Simulation summary

formula	symmetry	case	theory	volume [Å³/atom]
MgRbSbI6	P312	at a pressure of 6 GPa	DFT (PBEsol)	34.3
AlB3PNAs2	Cm	-	DFT (PBEsol)	12.6